Calculated properties

monoclinic ordered In₀.₂Al₀.₈N [P2₁] | r²SCAN+rVV10 | cohesive energy 5.51 eV per atom
monoclinic Si₃As₄O₁₂ [C2] | r²SCAN+rVV10 | cohesive energy 5.27 eV per atom